Simulation summary

monoclinic ZrO₂, oxygen divacancy (V_O–V_O), charge +1, spin 1/2, on the O site with 4 Zr at a mean 2.21 Å and the O site with 3 Zr at a mean 2.09 Å, about C1 symmetry, nucleus: Zr with 7 O at 2.05 to 2.28 Å, 6.3 Å from the atom with the most spin by r²SCAN on HSE06 geometries (remark: hardly checked against measurements for such a metal; much of the isotropic part may be the PAW potential's error; the isotropic part is numerically unsure by about 3 MHz; the orbital term is left out, and may be large; the isotropic part lacks core polarization; in a test radical the isotropic part was over 25% off the all-electron value) => isotropic ⁹¹Zr HFCC -5.96 MHz
HfZrO4 (Pc), Al on Hf's site next to a vacancy of O, polar orthorhombic phase, Hf and Zr in alternate (001) planes, charge +2, spin 1/2, on the O site with 2 Hf and 2 Zr at a mean 2.19 Å, about C1 symmetry, nucleus: Zr with 7 O at 2.01 to 2.36 Å, 2.36 Å from the atom with the most spin by DFT-HSE06 (remark: the isotropic part is numerically unsure by about 3 MHz; the isotropic part lacks core polarization) => isotropic ⁹¹Zr HFCC 2.76 MHz